Computed values

Task: estimate the r²SCAN on r²SCAN+rVV10 geometries result for a surface O atom (bonded to 3 Hf, and to Hf of the adsorbate; 1.4 Å below the adsorbate-free surface's top heavy atom) beside the adsorbed product of the step O-H* + O-Hf(NEt2)3* → (O)2Hf(NEt2)2* + HNEt2 (earlier: Hf(NEt2)4 binds at O-H and loses NEt2 as HNEt2) on hydroxylated m-HfO2(-111) with terminal and bridging OH coverages of 2.3 and 2.3 nm⁻² (adsorbed at an areal density of 0.76/nm²) (remark: the product may have lower forms).
Answer: ground-state Bader charge of O -1.34 e and q_Bader(O) with the core hole (hole charge included) -0.82 e

Task: estimate the transition-state theory on optB88-vdW//r²SCAN+rVV10 result for the reaction Hf(MeCp)2Me(OMe) → Hf(MeCp)2(OMe)* + Me* (Hf(MeCp)2Me(OMe) = methoxo(methyl)bis(methylcyclopentadienyl)hafnium) at a full inhibitor layer of (dimethylamino)trimethylsilane (bound by SiMe3(NMe2) → SiC5H14N* + ½ H2; 2.0 per nm²) on clean tungsten (110) surface (10 Pa gas pressure, 1.48 nm² cell) (remark: not checked against measurements; an unconfirmed saddle; the inhibitors move aside, over an unknown barrier; with estimated vibrations).
Answer: log10 k_fwd (k_fwd in s⁻¹, adsorbed reactant) at 250 °C -6.0

Q: What does rev-vdW-DF2 give for the reaction MoI4(g) + 3 SiH3CH3(g) → MoSi2(s) + SiI4(g) + 9/2 H2(g) + 3 CH3(g) (remark: this method missed its lab check, putting depositions too far uphill)?
A: The reaction energy from total electronic energies is 3.11 eV, the ΔG at 200 °C with each gas at 1 bar is 0.30 eV, the ΔG at 300 °C with each gas at 1 bar is -0.19 eV and the ΔG at 400 °C with each gas at 1 bar is -0.69 eV.

Task: estimate the r²SCAN+rVV10 result for one bismuth atom on a suspended hexagonal BN single layer with one nitrogen monovacancy (adsorbed from above).
Answer: Bi Bader charge 0.08 e, Hirshfeld moment on Bi 0.00 Bohr magnetons, total magnetic moment 0 Bohr magnetons and shortest Bi-B distance 2.31 Å

Q: What does HSE06 give for Ge-site Nb (Nb_Ge) in GeSi3 [P-4m2] (atomically ordered alloy) (remark: this method missed its lab check on levels)?
A: The zero-phonon line for hole capture in charge state -1 is 0.52 eV, the relaxation energy E_rel (hole capture, initial charge -1) is 0.06 eV, the luminescence peak if a centre of charge -1 captures a hole radiatively is 0.46 eV and the photoluminescence linewidth at room temperature for recombination of a valence-band hole with the defect in charge state -1 is 0.13 eV.

Task: estimate the r2SCAN result for polar orthorhombic (Pca21) ZrO2 with Y on 6.25% of the cation sites and compensating vacancies on 1.56% of the O sites ((111) film at +2% biaxial strain, one quasi-random Zr30Y2O63 cell) (remark: not checked against measurements).
Answer: a lattice parameter 5.336 Å, unit-cell parameter b 5.131 Å and c-axis length 5.156 Å

Q: What does LAK on r²SCAN geometries give for an In atom (neighbours O at 2.14, 2.16, 2.17, 2.21, 2.24 and 2.33 Å; nearest metal Zn at 3.15 Å; 2.84 Å from the defect) at interstitial H (charge 0; as H on metal; nearest metals Zn at 1.8 Å, Ga at 2.6 Å, Zn at 2.8 Å, In at 2.8 Å and In at 3.1 Å) in amorphous indium gallium zinc oxide with an atomic ratio of In:Ga:Zn = 4:2:3 (remark: a learned potential made the glass; the structure isn't a minimum in HSE06; this form is never the stable one in HSE06)?
A: The site-projected s spin magnetisation (PAW sphere) is -0.002 electrons, the α minus β p-electron population in the atom's PAW sphere is -0.003 electrons and the on-site d spin population (PAW sphere) is 0.000 electrons.

Q: What does LDA give for polar orthorhombic HfO2 (space group 29) with a cation-site Si fraction of 6.25% (ε = -3% (biaxial), (001) film, Hf30Si2O64 SQS supercell, uniform P reversal, oxygen moving across the cation planes via a Pbcm structure) (remark: not checked against measurements)?
A: The energy barrier to polarisation reversal, ΔEb is 131.5 meV per formula unit, the energy difference between the reversed and initial states at fixed dopant positions is 0.4 meV per formula unit and the spontaneous polarisation along c, taken as half the switched charge is 74.1 μC/cm2.

Q: What does LAK give for Ga4Pt13Y6 [Im-3m] (r2SCAN-optimized geometry)?
A: The resistivity–mean free path product, constant-λ approximation is 29.9 ×10⁻¹⁶ Ω m².

Task: estimate the r²SCAN ΔSCF result for the Sb–vacancy pair (E center) (Sb_Si–v_Si) in c-elemental silicon (charge -1, atom: Sb with 6 Si at 2.82 to 2.83 Å, part of the defect) (remark: such values missed their lab check, which had only other elements; the ground state's spin is unsure; one k-point can split like atoms by about 0.3 eV).
Answer: initial-state contribution to the Sb 3d core-level shift relative to substitutional Sb on the Si site in charge state +1 -0.72 eV

Q: What does scalar-relativistic Hartree-Fock give for an isolated system of one neutral germanium atom and one neutral silver atom (head-on impact, CM-frame energies, lowest electronic state obtained) (remark: not checked against measurements)?
A: The classical turning point at 1 eV is 2.031 Å, the classical turning point at 3 eV is 1.868 Å, the classical turning point at 10 eV is 1.618 Å, the classical turning point at 30 eV is 1.375 Å, the classical turning point at 100 eV is 1.115 Å and the classical turning point at 300 eV is 0.880 Å.

Task: estimate the HSE06 ΔSCF on r²SCAN+rVV10 geometries result for a C atom (bonded to 2 H and 2 C; C-C 1.51 to 1.52 Å) of gaseous butanol (BuOH) (free gas-phase molecule).
Answer: C 1s XPS binding energy on the vacuum scale with single-line experimental calibration 290.51 eV and shift in C 1s core ionisation energy relative to carbon attached to 4 H in CH4 gas -0.33 eV

Q: What does harmonic transition-state theory on rev-vdW-DF2 give for the reaction Al(CH3O)I* → Al(CH3O)* + I* on Al-terminated Al3Ta(110) (remark: this method missed its lab check on barriers; the surface itself rearranges; a lower minimum than the products' lies just after the saddle)?
A: The lg(k_rev/s⁻¹) at 300 °C, site-normalised, unit coverages is 10.9.

Q: What does r²SCAN-D4//ωB97X-D3(BJ) give for the gas-phase dissociative ionization e⁻ + GeH(OMe)2 → Ge(OMe)2⁺ (rearranged) + H + 2 e⁻ (remark: not checked against measurements)?
A: The thermodynamic threshold (T = 0 K) is 10.03 eV.

Task: estimate the HSE06 (relaxed in HSE06) result for interstitial O in non-crystalline Ga-Zn oxide of metal ratio Ga:Zn = 1:5 (site-averaged, EF at the CBM, relative to ½O2) (remark: a learned potential made the glass; not checked against measurements, and a related check on crystals missed).
Answer: formation energy at charge 0 0.79 eV, formation energy at charge -1 0.00 eV and formation energy at charge -2 -1.50 eV

Task: estimate the harmonic transition-state theory on optB88-vdW//rev-vdW-DF2 result for the reaction Ti(NH)F3* → TiNF3* + H* on N/Ti-terminated TiN(100) (remark: the same calculation in rev-vdW-DF2 missed its lab check on barriers).
Answer: lg(k_fwd/s⁻¹) at 200 °C -2.5, lg(k_fwd/s⁻¹) at 300 °C 0.1, lg(k_fwd/s⁻¹) at 400 °C 2.0 and lg(k_rev/s⁻¹) at 300 °C, site-normalised, unit coverages 6.9

Task: estimate the ωB97M-V//r²SCAN+rVV10 result for the reaction Al* + 3 Hhfac(g) → Al vacancy holding 3 H + Al(hfac)3(g) at a top Al atom (originally bonded to 3 O) on pristine α-Al2O3(0001) (1.37 nm² surface cell) (remark: r2SCAN+rVV10 missed its lab check on which materials etch).
Answer: overall reaction energy, normalized per atom removed -3.45 eV

Q: What does r²SCAN ΔSCF give for an O atom (bonded to 1 Hf at 2.06 Å and 3 Ti at 2.12 to 2.19 Å; 1.2 Å outside the electrode's outer plane) in a stack of monoclinic HfO2(001) slab contacted on both sides by TiN(111) (remark: atoms' shifts narrowly missed their lab check; one small model of the interface; the shift's zero is unsure by a few tenths of an eV)?
A: The O 1s CLS vs. mean BE in m-HfO2(001) at 3–5.5 Å from the metal is -0.18 eV.

Task: estimate the r²SCAN+rVV10 result for the etch step *Al + *Br → AlBr(g) (the Al is an adatom, and takes Br from the terrace) on RuAl(110) with 1.0 Br per nm² on its terrace (1.00 nm² surface cell) (remark: r2SCAN+rVV10's magnetism here may be an artefact).
Answer: interatomic Al-Br distance in the activated complex (bond made by the reaction) 2.47 Å, interatomic Al-Br distance in the activated complex (bond cleaved by the reaction) 2.97 Å, Ru-Br distance at the transition state, a bond that the reaction breaks, shorter of two 3.47 Å, Ru-Br distance at the transition state, a bond that the reaction breaks, longer of two 3.48 Å and minimum possible magnitude of the TS imaginary frequency 54 cm^-1

Task: estimate the harmonic transition-state theory on RPBE//rev-vdW-DF2 result for the reaction Ni(tmeda)Cl2* → Ni(CH3N(CH2)CH2CH2N(CH3)CH3)Cl2* + H* on Al/Ni-terminated NiAl(110) precovered with 12.2 Al per nm² (1.64 nm² cell, tmeda: tetramethylethylenediamine) (remark: only an estimate, as no saddle converged; may be too fast, as any rise to the separated fragments isn't counted; may be bound too weakly, as this method favours another spin).
Answer: log10 of the reactive sticking coefficient at 300 °C -9.5

Q: What does LAK on r²SCAN geometries give for an O atom (of a hydroxyl; neighbours In at 2.21 Å (which has 6 O), In at 2.21 Å (5 O), In at 2.21 Å (6 O); H at 0.999 Å; 1.0 Å from the defect) at interstitial H (charge +1; as a hydroxyl; nearest metals Ga at 2.4 Å, In at 2.6 Å, In at 2.6 Å, Zn at 2.7 Å and In at 2.8 Å) in amorphous indium gallium zinc oxide with an atomic ratio of In:Ga:Zn = 3:1:2 (remark: such values missed their lab check; a learned potential made the glass)?
A: The ¹⁷O quadrupole coupling C_Q (eQV_zz/h) is -4.83 MHz and the asymmetry parameter of the nuclear quadrupole interaction is 0.57.

Q: What does PBEsol give for the Σ43 (761)[-111] symmetric tilt grain boundary in fcc Cu (remark: not checked against measurements)?
A: The interfacial work of separation is 3.19 J m⁻².

Task: estimate the rev-vdW-DF2//r²SCAN+rVV10 result for the ligand transfer F* + SOCl2 → Cl* + SOFCl, which hands Cl to a top In atom (originally bonded to 3 O and 3 F) on fluorinated bixbyite In2O3(111) with 3.4 F/nm² (1.78 nm² surface cell) (remark: not checked against measurements).
Answer: adsorption energy before reaction (negative if bound) -0.72 eV, reaction energy with products still adsorbed, relative to the separated reactants 0.46 eV and reaction energy from the separated reactants to the separated products, in the surface's lowest form found -0.35 eV

Q: What does r2SCAN give for an O atom (bonded to 1 In and 3 Zn; 3.14 Å from the defect) at an O vacancy holding two H (charge +2; as one H on metal and a hydroxyl; the missing O was bonded to 4 In; nearest metals In at 1.9 Å, In at 2.2 Å, In at 2.3 Å, In at 2.3 Å and Zn at 3.5 Å) in amorphous indium zinc oxide with an atomic In:Zn ratio of 1:1 (remark: not checked against measurements; a learned potential made the glass; without the cell's charged background, about 0.2 eV higher per unit of positive charge; with the core hole its sign may differ)?
A: The initial-state contribution to the O 1s binding energy shift from the average over O atoms in the defect-free film is 0.20 eV and the initial-state O 1s core-level binding energy shift relative to the same atom in the defect-free structure is 0.12 eV.

Q: What does r²SCAN+rVV10 give for AlN:Zn,Ta (33.3 and 16.7 cat%, respectively), layered hexagonal structure with the layers fixed flat (σ = 0, single SQS configuration, Al24Zn16Ta8N48)?
A: The average Bader charge of Al is 2.52 e, the average Bader charge of Ta is 2.56 e, the average Bader charge of Zn is 1.14 e and the average Bader charge of N is -2.06 e.

Q: What does r²SCAN+rVV10 give for the band of the rock of NH2 bonded to Si (mixed with the bend of NH bonded to two Si; 7 modes per cell) at the reacting site before the step N-MoF5* + NH3 → N-MoF4(NH2)* + HF (earlier: MoF6 binds at N-H and loses F as HF; one surface proton had also moved) on β-Si3N4(0001) with 6.0 NH2 and 6.0 NH per nm² (1.5 nm² cell) (remark: not checked against measurements; less sure, as it couples to atoms that were held)?
A: The IR intensity per cell from the dynamic dipole normal to the surface is 23 km/mol.

Task: estimate the ωB97M-V/C-PCM//B3LYP-D4 with no outer waters and a literature proton hydration energy result for the loss of H⁺ from [Ca(HO2)(H2O)6]⁺ to give [Ca(HO2)(OH)(H2O)5] in water (ligand, in any protonation state: peroxide) (remark: the same calculation in ωB97M-V/SMD missed its lab check).
Answer: acid dissociation constant (pKa) at 25 °C 16.7

Task: estimate the B2GP-PLYP-D3(BJ)//ωB97X-D3(BJ) result for the gas-phase electron-impact dissociative ionization Au(OH) + e⁻ → Au⁺ + OH + 2e⁻ (remark: not checked against measurements).
Answer: thermodynamic threshold (T = 0 K) 11.54 eV

Q: What does r2SCAN give for monoclinic (P21/c) HfO2 with Ba on 3.12% of the cation sites and compensating vacancies on 1.56% of the O sites (clamped to the polar phase's (111) plane at +1% biaxial strain, in its own lowest orientation, one quasi-random Hf31BaO63 cell) (remark: not checked against measurements)?
A: The shortest edge length of the pseudo-cubic unit cell is 4.938 Å, the second-longest pseudocubic lattice parameter is 5.113 Å and the largest pseudocubic lattice parameter is 5.300 Å.

Q: What does scalar-relativistic MP2 give for an isolated system of one neutral zirconium atom and one neutral bismuth atom (lowest state found, classical two-body scattering using the repulsive portion of V(R), COM collision energy) (remark: not checked against measurements; less sure, as one determinant describes the pair poorly)?
A: The momentum transfer cross-section σmt at a collision energy of 100 eV is 5.90 Å², the momentum transfer cross-section σmt at a collision energy of 300 eV is 3.73 Å², the momentum transfer cross-section σmt at a collision energy of 1000 eV is 2.10 Å² and the momentum transfer cross-section σmt at a collision energy of 3000 eV is 1.16 Å².

Q: What does r²SCAN+rVV10//rev-vdW-DF2 give for the reaction between surface-bound Ta(NH2)Br2 and one hydrogen adatom to give Ta(NH2)Br and HBr, both adsorbed, on the N-terminated (10-11) face of epsilon-phase TaN (remark: this method puts whole depositions too far uphill)?
A: The reaction energy E_rxn, non-interacting separate adsorbates is 2.32 eV.

Task: estimate the r²SCAN+rVV10 result for dicobalt hexacarbonyl tert-butylacetylene adsorbed on bare NiSi(010), in the setting Pnma, whose b is the shortest axis (molecularly adsorbed at 0.44 per nm²) (remark: partly dissociated, with a bond stretched by over 18%; the thin slab distorts; the surface is metastable, as it has a lower form; a bond of the surface opens).
Answer: shortest interfacial C-Si bond, adsorbate C to substrate Si 1.84 Å, shortest interfacial C-Ni bond, adsorbate C to substrate Ni 1.85 Å, shortest interfacial O-Si bond, adsorbate O to substrate Si 1.78 Å, largest adsorption-induced change in Co-C bond length 0.897 Å, largest change in d(Co–Co) from the free to the adsorbed molecule 0.169 Å and largest adsorption-induced change in C-O bond length 0.130 Å